DFT results

clean Co(0001) surface, MoCl5 adsorbed on a full inhibitor layer of aniline (bound by aniline → C6H6N* + ½ H2; 2.0 per nm²), 1.47 nm² cell
functional: r2SCAN+rVV10
remark: the inhibitors move aside, over an unknown barrier
shortest distance from the molecule's Cl to the surface's Co: 2.38 Å
closest approach of the molecule's Mo to any inhibitor N atom: 2.22 Å
precursor Mo height above the top non-hydrogen atom of the undisturbed layer: 1.3 Å
net Bader charge of the adsorbed molecule: -1.28 e

2×1-reconstructed Ge(001), otherwise H-terminated, reaction SiHCl3(g) → SiCl3* + H* (dissociative adsorption) at the two atoms of one dimer (bare Ge and bare Ge), 2.56 nm² cell
functional: r2SCAN+rVV10
ΔE_ZPE of the intrinsic activation barrier (adsorbed state → TS): -0.05 eV
ZPE correction to the transition state energy, referenced to the separated reactants: -0.04 eV
ΔZPE_ads before reaction: 0.01 eV
zero-point energy correction to the reaction energy from the separated reactants to the product: 0.00 eV

isolated neutral Rb–Pd diatomic system, lowest electronic state found
functional: scalar-relativistic r2SCAN
HOMO level at 2.2 Å separation: -3.10 eV
HOMO level at 2.4 Å separation: -3.11 eV

beta-N₄Si₃ in P6₃/m, interstitial Si (Siᵢ), charge +3, spin 1/2, about Cs symmetry, nucleus: N with 4 Si at 1.77 to 1.93 Å, 1.93 Å from the atom with the most spin, mean of 2 alike
functional: HSE06
spin-up minus spin-down p occupation in the atom's PAW sphere: 0.014 electrons

aqueous conversion of [MoF5(H2O)] (octahedral, doublet) to [MoF5(H2O)2] (capped trigonal prismatic, doublet), balanced by liquid water
functional: PBE0-D3(BJ)/SMD//B3LYP-D4 with no outer waters
remark: not checked against measurements
change in standard Gibbs free energy at 25 °C: 31.8 kJ/mol

interstitial H near the interface of amorphous Al2O3 on β-Ga2O3(-201), 1.2 Å into the amorphous Al2O3 from interface 2, bonded to 1 O at charge +1, bonded to 1 Ga at charge -1
functional: HISS
remark: one site in one model; shallow levels aren't counted
stable charge with the Fermi level at the VBM of β-Ga2O3: 1 e
stable charge with the Fermi level at the CBM of β-Ga2O3: -1 e

SiF₂I_ads → SiFI_ads + F_ads on silicon-terminated tetragonal MoSi₂(112)
functional: harmonic transition-state theory on rev-vdW-DF2
remark: this method missed its lab check on barriers; only an estimate, as no saddle converged
log10 of the forward rate coefficient in s⁻¹ at 200 °C: 9.3
log10 of the forward rate coefficient in s⁻¹ at 300 °C: 9.8
log10 of the forward rate coefficient in s⁻¹ at 400 °C: 10.2
log₁₀(k_−1/s⁻¹), reverse step, per site with θ = 1 for each reacting adsorbate, T = 300 °C: 8.3

initially clean Ru(101̄0) after adsorption of 17.4 O atoms per nm², reaction 1/2 O2(g) → O(surface), 0.92 nm² cell
functional: RPBE//r2SCAN+rVV10
remark: r2SCAN+rVV10 missed its lab check; a rebuilt layer, which a real surface needn't reach; r2SCAN+rVV10's magnetism here may be an artefact
mean reaction energy between zero coverage and this coverage: -1.58 eV
average reaction energy from 13.1 per nm² to this coverage: -0.65 eV

surface-bound CH₃C on the (110) facet of tungsten, 1.14 nm² cell
functional: RPBE//rev-vdW-DF2
adsorbate formation energy averaged over the layer, 10.5 nm⁻², with chemical potentials set by CH₄(g) and H₂(g): 2.14 eV

Al-substituted anatase TiO₂ with 2 Al on the Ti sublattice and 1 vacancy on the O sublattice per 24 f.u., lowest arrangement found, stress-free, space group P2/m
functional: PBEsol
remark: not checked against measurements
lowest optical phonon frequency ω(Γ) for the 71-atom cell with no LO-TO correction: 62 cm⁻¹
highest Γ-point optical phonon frequency (71-atom cell, without LO-TO splitting): 931 cm⁻¹

clean NiAl(110) surface, surface Ni atom (bonded to 6 Al and 4 Ni, and to Ge of the adsorbate; 0.1 Å below the adsorbate-free surface's top heavy atom) beside reacted GeCl4 (split into Cl3Ge (on Al and Ni) and Cl (on Al and Ni)), coverage 1.08 per nm²
functional: RPBE ΔSCF on r2SCAN+rVV10 geometries
remark: its lab check passed, but had no case like this; other products may be lower
binding energy of the Ni 2p3/2 photoemission line (zero at the Fermi level, calibrated using one measured line): 853.29 eV
Ni 2p3/2 BE shift from the substrate signal: 0.42 eV

amorphous GaZnO_x (Ga/Zn = 2/1), Ga atom (bonded to 4 O at 1.80 to 1.90 Å), defect-free, quenched sample 1
functional: HSE06 on r2SCAN geometries
remark: such values missed their lab check; a learned potential made the glass
⁷¹Ga QCC (C_Q): -24.1 MHz